RPBE//rev-vdW-DF2 predicts that Cu(acac)2 adsorbed on Al-terminated θ-CuAl2(001) precovered with 2.7 CH3CH(CH2)CH3 per nm² (1.83 nm² cell, acac: acetylacetonate) (remark: the same calculation in rev-vdW-DF2 missed its lab check on clean surfaces; the surface itself rearranges; it may split as it lands; a bond is so stretched that an adsorbate may be little more than its pieces; the search may have missed a lower arrangement of the layer) has a coverage-induced change in adsorption energy from the clean surface (positive if weaker) of 2.13 eV.
r2SCAN+rVV10//rev-vdW-DF2 gives atomic Ru adsorbed on Ru(0001) precovered with 1.9 C6H6 per nm² (simulation cell of 1.59 nm² in the surface plane) (remark: the same calculation in rev-vdW-DF2 missed its lab check on clean surfaces; the clean surface's cell may differ in width) a coverage-induced change in adsorption energy from the clean surface (positive if weaker) of 0.24 eV.
rev-vdW-DF2 predicts that Ir(EtCp)(cod) adsorbed on Ir(111) precovered with 1.2 (EtCp) per nm² (1.61 nm² cell, cod: 1,5-cyclooctadiene) (remark: this method missed its lab check on clean surfaces; it binds differently on the clean surface) has a coverage-induced change in adsorption energy from the clean surface (positive if weaker) of 0.01 eV.
rev-vdW-DF2 predicts that Mo(N(CH3)2)4 adsorbed on Mo(110) precovered with 3.4 C2H5 per nm² (1.75 nm² cell) (remark: this method missed its lab check on clean surfaces; an adsorbed state may be short-lived) has a coverage-induced change in adsorption energy from the clean surface (positive if weaker) of 1.66 eV.
RPBE//rev-vdW-DF2 gives HI on Al/Ni-terminated NiAl(110) with 4.3 preadsorbed I atoms/nm² (simulation cell of 0.94 nm² in the surface plane) (remark: the same calculation in rev-vdW-DF2 missed its lab check on clean surfaces; an adsorbed state may be short-lived; it binds differently on the clean surface) a coverage-induced change in adsorption energy from the clean surface (positive if weaker) of 0.14 eV.
r2SCAN+rVV10//rev-vdW-DF2 gives Si2Cl6 adsorbed on Si-terminated CoSi2(111) precovered with 2.0 Co(Cp) per nm² (simulation cell of 1.49 nm² in the surface plane) (remark: the same calculation in rev-vdW-DF2 missed its lab check on clean surfaces; the clean surface's cell may differ in width) a coverage-induced change in adsorption energy from the clean surface (positive if weaker) of -0.06 eV.
rev-vdW-DF2 predicts that MoF* on Si-terminated tetragonal MoSi$_2$(112) with F* preadsorbed at 12.1 nm⁻² (simulation cell of 1.24 nm² in the surface plane) (remark: this method missed its lab check on clean surfaces; the surface itself rearranges; an adsorbed state may be short-lived; may include a further rebuilding of the surface) has a coverage-induced change in adsorption energy from the clean surface (positive if weaker) of 0.78 eV.
r2SCAN+rVV10//rev-vdW-DF2 predicts that TiF4 adsorbed on Si-terminated C54-TiSi2(111) precovered with 17.6 Ti per nm² (1.36 nm² cell) (remark: the same calculation in rev-vdW-DF2 missed its lab check on clean surfaces; the program warned about an electronic state; it binds differently on the clean surface) has a coverage-induced change in adsorption energy from the clean surface (positive if weaker) of -4.71 eV.
r2SCAN+rVV10//rev-vdW-DF2 predicts that RhCp(CO)2 adsorbed on Rh(111) precovered with 10.2 O per nm² (simulation cell of 1.57 nm² in the surface plane) (remark: the same calculation in rev-vdW-DF2 missed its lab check on clean surfaces; it may split as it lands; the slab's lower magnetic state isn't used) has a coverage-induced change in adsorption energy from the clean surface (positive if weaker) of 0.65 eV.
rev-vdW-DF2 gives SiH4 adsorbed on Ni/Si-terminated NiSi(111) precovered with 0.6 iPr-dad per nm² (1.54 nm² cell, iPr-dad: 1,4-diisopropyl-1,4-diazabutadiene) (remark: this method missed its lab check on clean surfaces; the clean surface's cell may differ in width) a coverage-induced change in adsorption energy from the clean surface (positive if weaker) of -0.01 eV.
RPBE//rev-vdW-DF2 gives Al(CH3)3F adsorbed on Al-terminated RuAl(100) precovered with 16.7 F per nm² (1.07 nm² cell) (remark: the same calculation in rev-vdW-DF2 missed its lab check on clean surfaces; the surface itself rearranges; an adsorbed state may be short-lived; the search may have missed a lower arrangement of the layer; it binds differently on the clean surface) a coverage-induced change in adsorption energy from the clean surface (positive if weaker) of 2.40 eV.
r2SCAN+rVV10//rev-vdW-DF2 gives atomic Cl adsorbed on Si-terminated NiSi2(111) precovered with 3.3 (EtCp) per nm² (simulation cell of 1.54 nm² in the surface plane) (remark: the same calculation in rev-vdW-DF2 missed its lab check on clean surfaces; the layer rearranges into a lower form than its reference; the search may have missed a lower arrangement of the layer; the clean surface's cell may differ in width) a coverage-induced change in adsorption energy from the clean surface (positive if weaker) of 0.34 eV.
optB88-vdW//rev-vdW-DF2 predicts that Ta((CH3)3CN)(N(CH3)2)3 adsorbed on Al-terminated Al3Ta(110) precovered with 15.1 H per nm² (1.86 nm² cell) (remark: the same calculation in rev-vdW-DF2 missed its lab check on clean surfaces; it binds differently on the clean surface) has a coverage-induced change in adsorption energy from the clean surface (positive if weaker) of 1.35 eV.
RPBE//rev-vdW-DF2 predicts that SiH$_2$Cl$_2$ adsorbed on Si-terminated NbSi$_2$(10$\bar{1}$2) precovered with 5.2 I per nm² (simulation cell of 1.53 nm² in the surface plane) (remark: the same calculation in rev-vdW-DF2 missed its lab check on clean surfaces; the surface itself rearranges; an adsorbed state may be short-lived; it binds differently on the clean surface) has a coverage-induced change in adsorption energy from the clean surface (positive if weaker) of 0.32 eV.